Calculated properties

gas-phase ion-pair formation e⁻ + IrMeCl3 → IrCl3⁻ + CH3⁺ + e⁻
functional: r²SCAN-D4//ωB97X-D3(BJ)
remark: not checked against measurements; a ground state's spin is unsure
thermochemical threshold energy at 0 K: 9.24 eV

gas-phase NH3⁺ formation via e⁻ + SiF4(NH3) → SiF4 + NH3⁺ + 2e⁻
functional: CCSD(T)//ωB97X-D3(BJ)
remark: not checked against measurements
thermochemical threshold energy at 0 K: 10.40 eV

gas-phase dissociative ionization e⁻ + MeN=CH2 → CH3NCH⁺ + H + 2 e⁻, parent molecule: N-methylmethanimine
functional: ωB97M-V//ωB97X-D3(BJ)
thermochemical threshold energy at 0 K: 10.35 eV

gas-phase EI fragmentation pathway CH2FCF3 + e⁻ → CF3CHF + H⁺ + 2e⁻, parent molecule: 1,1,1,2-tetrafluoroethane
functional: r²SCAN-D4//ωB97X-D3(BJ)
thermochemical threshold energy at 0 K: 17.68 eV

electron-induced heterolysis IrH(PF3)3 → IrH(PF3)2⁺ + PF3⁻ in the gas phase
functional: B2GP-PLYP-D3(BJ)//ωB97X-D3(BJ)
remark: not checked against measurements
thermochemical threshold energy at 0 K: 10.80 eV

the gas-phase dissociative ionization e⁻ + Ru(allyl)I(CO)2 → Ru(allyl)I(CO) + CO⁺ + 2 e⁻
functional: r²SCAN-D4//ωB97X-D3(BJ)
remark: not checked against measurements
thermochemical threshold energy at 0 K: 15.34 eV

the gas-phase dissociative electron attachment e⁻ + PHMe2 → PHMe + CH3⁻
functional: CCSD(T)//ωB97X-D3(BJ)
remark: not checked against measurements
thermochemical threshold energy at 0 K: 2.99 eV

gas-phase dissociative electron attachment e⁻ + GeMe2Cl2 → GeMe2Cl⁻ + Cl
functional: ωB97M-V//ωB97X-D3(BJ)
remark: not checked against measurements
thermochemical threshold energy at 0 K: 2.23 eV

gas-phase dissociative electron attachment e⁻ + AsMe2Ph → AsMe2 + Ph⁻
functional: r²SCAN-D4//ωB97X-D3(BJ)
remark: not checked against measurements
thermochemical threshold energy at 0 K: 2.10 eV

the gas-phase dissociative ionization e⁻ + ZrH(NHMe)3 → Zr(NHMe)3⁺ + H + 2 e⁻
functional: ωB97M-V//ωB97X-D3(BJ)
remark: not checked against measurements
thermochemical threshold energy at 0 K: 8.57 eV

gas-phase dissociative ionization e⁻ + Sn(O)Me2 → SnMe2⁺ + O + 2 e⁻
functional: CCSD(T)//ωB97X-D3(BJ)
remark: not checked against measurements
thermochemical threshold energy at 0 K: 11.49 eV

the gas-phase dissociative ionization e⁻ + Si(OMe)4 → Si(OMe)3⁺ + OCH3 + 2 e⁻
functional: B2GP-PLYP-D3(BJ)//ωB97X-D3(BJ)
remark: not checked against measurements
thermochemical threshold energy at 0 K: 11.29 eV

gas-phase dissociative electron attachment e⁻ + GaH2(OtBu) → GaH2⁻ + OtBu
functional: B2GP-PLYP-D3(BJ)//ωB97X-D3(BJ)
remark: not checked against measurements
thermochemical threshold energy at 0 K: 3.12 eV

gas-phase dissociative electron attachment e⁻ + MoOCl(OMe) → MoCl(OMe)⁻ + O
functional: B2GP-PLYP-D3(BJ)//ωB97X-D3(BJ)
remark: not checked against measurements
thermochemical threshold energy at 0 K: 5.55 eV

the gas-phase dissociative ionization e⁻ + GaEtCl2 → GaEtCl + Cl⁺ + 2 e⁻
functional: B2GP-PLYP-D3(BJ)//ωB97X-D3(BJ)
remark: not checked against measurements
thermochemical threshold energy at 0 K: 17.23 eV

loss of Cl⁻ from WCl3Br on gas-phase electron attachment to leave neutral WCl2Br
functional: CCSD(T)//ωB97X-D3(BJ)
remark: not checked against measurements
thermochemical threshold energy at 0 K: 0.23 eV

gas-phase electron-impact ion-pair formation e⁻ + (GaI3)2 → GaI3⁺ + GaI3⁻ + e⁻
functional: r²SCAN-D4//ωB97X-D3(BJ)
remark: not checked against measurements
thermochemical threshold energy at 0 K: 7.65 eV

gas-phase DEA channel TaCl4(OCH2CF3) + e⁻ → TaCl4⁻ + OCH2CF3
functional: r²SCAN-D4//ωB97X-D3(BJ)
remark: not checked against measurements; a ground state's spin is unsure
thermochemical threshold energy at 0 K: 2.29 eV

process e⁻ + AlH(OH)2 → AlH(OH) + OH⁻ (dissociative attachment, gas phase)
functional: B2GP-PLYP-D3(BJ)//ωB97X-D3(BJ)
remark: not checked against measurements
thermochemical threshold energy at 0 K: 3.78 eV

gas-phase dissociative electron attachment e⁻ + GaMe2(NH2) → GaMe2⁻ + NH2
functional: CCSD(T)//ωB97X-D3(BJ)
remark: not checked against measurements
thermochemical threshold energy at 0 K: 3.01 eV

the gas-phase dissociative ionization e⁻ + GaMe2(OPh) → GaMe2⁺ + OPh + 2 e⁻
functional: r²SCAN-D4//ωB97X-D3(BJ)
remark: not checked against measurements
thermochemical threshold energy at 0 K: 9.31 eV

Mg(SH)⁺ formation from gas-phase MgCl(SH) (e⁻ + MgCl(SH) → Mg(SH)⁺ + Cl + 2e⁻)
functional: r²SCAN-D4//ωB97X-D3(BJ)
remark: not checked against measurements
thermochemical threshold energy at 0 K: 12.08 eV

gas-phase EI fragmentation pathway BHCl2 + e⁻ → BCl2 + H⁺ + 2e⁻
functional: PBE0-D3(BJ)//ωB97X-D3(BJ)
remark: not checked against measurements
thermochemical threshold energy at 0 K: 17.91 eV

gas-phase ion-pair formation e⁻ + Si(CH2Ph)(OMe)3 → Si(CH2Ph)(OMe)2⁺ + OCH3⁻ + e⁻
functional: B2GP-PLYP-D3(BJ)//ωB97X-D3(BJ)
remark: not checked against measurements
thermochemical threshold energy at 0 K: 9.46 eV